Computed values

Within DFT (PBEsol), Fe4PtPdNi2 in Cmmm (at 10 GPa) is found to have a lattice parameter a of 5.131 Å, a lattice parameter b of 10.17 Å, a c lattice constant of 3.555 Å, a density of 11.49 g/cm3 and an average nearest-neighbor distance ⟨dNN⟩ of 2.442 Å. Mo₂VSi₂ (molybdenum vanadium silicide) in P4/mbm (+1.2% biaxial strain in the (001) plane) was studied in DFT (r2SCAN), where its out-of-plane strain ε⊥ for the (001) orientation equals -1.156 %.